First-principles data

compound  system  method  remark  E(solute at its most stable site on either fracture surface) − E(solute on a substitutional site in bulk Cu) [eV]
Pd in the symmetric tilt Σ3(112)/[1-10] GB of fcc Cu  A = 0.63 nm² per solute  DFT (r2SCAN)  not checked against measurements  -0.14